DFT results

We ran r2SCAN ΔSCF on r2SCAN+rVV10 geometries on a surface Co atom (bonded to 7 Si, and to S of the adsorbate; 0.3 Å below the adsorbate-free surface's top heavy atom) beside intact adsorbed BuSH on clean Si-Co-Si trilayer-terminated CoSi2(111) (surface coverage 0.91 nm⁻²) (remark: its lab check passed, but had no case like this; its calibration, in a metal, may not carry over) and found that its BE(Co 2p3/2) relative to the Fermi edge with single-line experimental calibration is 778.39 eV.
We ran PBEsol ΔSCF on r2SCAN+rVV10 geometries on a surface Co atom (bonded to 9 Co, and to C of the adsorbate; 0.1 Å above the adsorbate-free surface's top heavy atom; one of 2 alike) beside intact adsorbed aniline on bare Co(0001) surface (surface coverage 1.19 nm⁻²) (remark: its lab check passed, but had no case like this; its calibration, in a metal, may not carry over; about the mean of a spin-split line) and found that its BE(Co 2p3/2) relative to the Fermi edge with single-line experimental calibration is 778.21 eV.